## amorphous InGaZnO4 (cooled at 270 K/ps), O atom (bonded to 1 In, 2 Ga and 1 Zn; 2.84 Å from the defect) at an O vacancy holding one H (charge +1; as H on metal; the missing O was bonded to 2 In and 1 Ga; nearest metals Ga at 1.9 Å, In at 2.1 Å, In at 2.5 Å, Ga at 3.5 Å and In at 3.5 Å)
LAK on r2SCAN geometries results
remark: such values missed their lab check; a learned potential made the glass; the sign means little, as η is near 1
¹⁷O quadrupole coupling constant (C_Q): 0.78 MHz